We ran PET-MAD-S 1.6+D3(BJ) (machine-learned potential) on Sn2Mo2S5Se3 [Cm] and found that its shear modulus (Hill average) is 20.22 GPa, its Young's modulus (Hill average) is 51.14 GPa and its Poisson's ratio (Hill average) is 0.265.